Within GGA-PBEsol, a (010)-oriented surface of CoPdAu2Sn4 (C2/m) (6.2 Å thin film) is found to have a γ_surf of 1.1 J/m^2.
A (100)-oriented surface of AlB2P2As (C2) (5.1 Å thin film) was studied in PET-MAD-S 1.6 (machine-learned potential), where its γ_surf equals 1.2 J/m^2.
A (100)-oriented surface of Ba3Pd7In2 (C2/m) (4.7 Å thin film) was studied in GGA-PBEsol, where its γ_surf equals 0.9 J/m^2.
Within GGA-PBEsol, the (10-10) surface of NaLiNb2Se4 (P-3m1) (12.1 Å film) is found to have a γ_surf of 1.2 J/m^2.
A (100)-oriented surface of Pb4CdS3Se2 (I4mm) (8.4 Å thin film) was studied in LDA (remark: doubtful: it includes the strain energy of another functional's geometry), where its γ_surf equals 0.4 J/m^2.
Within PET-MAD-S 1.6 (machine-learned potential), a (010)-oriented surface of YIrGe (Pnma) (8.5 Å thin film) is found to have a γ_surf of 1.7 J/m^2.
A (10-10)-oriented surface of LaPtPdIn (P6_3mc) (8.0 Å thin film) was studied in r²SCAN, where its γ_surf equals 1.4 J/m^2.
Within r²SCAN, the (110) surface of Ti2Nb2CN3 (P4mm) (10.8 Å film) is found to have a γ_surf of 1.3 J/m^2.